Crystal  Symmetry  Method  Result
potassium silver mercury bromide KAgHgBr6  #1  r2SCAN+rVV10  3p-projected electron count per K site in the occupied bands 6.0; VBM-referenced center of mass of the occupied K 3p partial DOS -12.75 eV; 4d-projected electron count per Ag site in the occupied bands 9.9; VBM-referenced center of mass of the occupied Ag 4d partial DOS -2.20 eV; 5d-projected electron count per Hg site in the occupied bands 9.9; VBM-referenced center of mass of the occupied Hg 5d partial DOS -6.09 eV
Zr3Rh4Sn intermetallic  #6  r2SCAN meta-GGA  4d-projected electron count per Zr site in the occupied bands 2.9; Zr 4d-band center vs. EF (occupied states) -2.64 eV; 4d-projected electron count per Rh site in the occupied bands 8.4; Rh 4d-band center vs. EF (occupied states) -2.82 eV; 5s-projected electron count per Sn site in the occupied bands 1.3; Sn 5s-band center vs. EF (occupied states) -8.38 eV
CuGeTeO6  #15  r2SCAN+U  3d-projected electron count per Cu site in the occupied bands 9.1; VBM-referenced center of mass of the occupied Cu 3d partial DOS -3.24 eV; 4s-projected electron count per Ge site in the occupied bands 0.6; VBM-referenced center of mass of the occupied Ge 4s partial DOS -7.71 eV; 4p-projected electron count per Ge site in the occupied bands 0.9; VBM-referenced center of mass of the occupied Ge 4p partial DOS -4.65 eV
Y7Au2S2  Imm2  r2SCAN meta-GGA  4d-projected electron count per Y site in the occupied bands 2.1; Y 4d-band center vs. EF (occupied states) -2.01 eV; 5d-projected electron count per Au site in the occupied bands 9.5; Au 5d-band center vs. EF (occupied states) -5.25 eV; 3p-projected electron count per S site in the occupied bands 4.7; S 3p-band center vs. EF (occupied states) -5.04 eV
BaSrFeO4  Cmcm  r2SCAN+U  5p-projected electron count per Ba site in the occupied bands 5.8; Ba 5p-band center vs. EF (occupied states) -11.00 eV; 3d-projected electron count per Fe site in the occupied bands 5.6; Fe 3d-band center vs. EF (occupied states) -6.19 eV; 2p-projected electron count per O site in the occupied bands 5.2; O 2p-band center vs. EF (occupied states) -2.52 eV
cesium rubidium neptunium sulfide Cs3Rb2NpS6  #12  r2SCAN+rVV10  5p-projected electron count per Cs site in the occupied bands 5.9; VBM-referenced center of mass of the occupied Cs 5p partial DOS -8.04 eV; 4p-projected electron count per Rb site in the occupied bands 6.0; VBM-referenced center of mass of the occupied Rb 4p partial DOS -9.95 eV; 6d-projected electron count per Np site in the occupied bands 3.0; 5f-projected electron count per Np site in the occupied bands 3.9
HfRhIr2  P4/mmm  r2SCAN meta-GGA  5d-projected electron count per Hf site in the occupied bands 3.0; Hf 5d-band center vs. EF (occupied states) -3.15 eV; 4d-projected electron count per Rh site in the occupied bands 8.2; Rh 4d-band center vs. EF (occupied states) -2.74 eV; 5d-projected electron count per Ir site in the occupied bands 7.9; Ir 5d-band center vs. EF (occupied states) -2.96 eV
C4H7N3O6  #14  r2SCAN+rVV10  2p-projected electron count per N site in the occupied bands 2.8; VBM-referenced center of mass of the occupied N 2p partial DOS -6.10 eV